DFT results

Crystal	Space group	Case	Method	Remark	Result	measured
rhombohedral LaCsS2	R-3m	point defect Hf_La, 1 in 7	HSE06 hybrid DFT	-	calculated maximum bandgap in the neighbourhood of the Fermi energy 2.820 eV; calculated energy gap between occupied and unoccupied states 0.000 eV; net spin magnetization integrated over the cell 1 Bohr magnetons; largest local spin magnetic moment μ_spin 0.313 Bohr magnetons	-
trigonal AlInP2	P3m1	-	PBE+D3	-	calculated maximum bandgap in the neighbourhood of the Fermi energy 1.447 eV; calculated energy gap between occupied and unoccupied states 1.447 eV	Al0.5In0.5P (alloy, F-43m): smallest direct gap = 2.61 eV (film, 6e+17 carriers per cm³, p-type cladding layer in laser structure, photoreflectance)
2H-ZnSe	-	under +2% of biaxial strain in the (0001) plane	DFT (PBEsol)	-	calculated maximum bandgap in the neighbourhood of the Fermi energy 1.162 eV; calculated energy gap between occupied and unoccupied states 1.162 eV	unstrained ZnSe (wurtzite, P63mc): band gap = 2.8 eV
rhombohedral PbBaF6	R-3m	under +1.6% of biaxial strain in the (0001) plane	HSE06@PBE	doubtful	calculated maximum bandgap in the neighbourhood of the Fermi energy 5.059 eV	-
trigonal GeSi5	P3m1	-	GFN1-xTB (tight binding)	-	calculated maximum bandgap in the neighbourhood of the Fermi energy 0.416 eV; calculated energy gap between occupied and unoccupied states 0.416 eV	-
antiperovskite PbCa3O	Pm-3m	-	r2SCAN meta-GGA	-	calculated maximum bandgap in the neighbourhood of the Fermi energy 0.207 eV; calculated energy gap between occupied and unoccupied states 0.207 eV	-
trigonal In4TeSe2S	P3m1	point defect Bi_S, 1 in 4	HSE06 hybrid DFT	-	calculated maximum bandgap in the neighbourhood of the Fermi energy 0.434 eV; calculated energy gap between occupied and unoccupied states 0.000 eV	-
AlTaO4	I41md	-	BLYP	-	calculated maximum bandgap in the neighbourhood of the Fermi energy 2.690 eV; calculated energy gap between occupied and unoccupied states 2.690 eV	-